First-principles data

* lithium tantalum oxide LiTaO<sub>3</sub> (Cmcm): PBEsol energy relative to the R3c phase 185.8 meV per atom
* bismuth aluminum oxide BiAlO<sub>3</sub> (R3m): PBE (remark: doubtful: it includes the strain energy of another functional's geometry) energy relative to the R3c phase 7.34 meV per atom